[PBEsol] VGeSi [I4mm]: mean atomic volume = 13 A^3/atom